Calculated properties

Zn₂Cu₃Ni₃B (space group P6̄2m) / r²SCAN / quadrupole coupling size (Cu) 9.07 MHz / highest NQR line (Cu) 4.53 MHz / field gradient Vzz (Zn) 4.03 ×10²¹ V/m² / field gradient's asymmetry (Zn) 0.00 / quadrupole coupling size (Zn) 11.9 MHz / highest NQR line (Zn) 3.56 MHz